First-principles data

crystal & space group & case & method & S (p-type, 10²¹ cm⁻³, 600 K, constant τ) [μV K⁻¹] & m*$_{cond}$ (p = 10²¹ cm⁻³, T = 600 K) [m0] & Fermi surface complexity factor at a hole concentration of 10²¹ cm⁻³ and 600 K & peak thermoelectric power factor (PF) for holes at 600 K with a constant relaxation time of 10 fs [μW/(cm K²)] & maximum p-type power factor along the best axis at 600 K (τ = 10 fs) [μW/(cm K²)] & peak σS² along the most favourable axis relative to σS² along the least favourable axis at equal p-type doping (600 K) \\
\hline
As$_4$S$_3$ & R3m, rhombohedral & temperature: 600, bands: hse06, doping: 21 & Boltzmann transport at a constant relaxation time (r2SCAN's bands fitted to HSE06's, with spin-orbit coupling) & 140 & 1.72 & 2.1 & 33.6 & 41.6 & 2.4 \\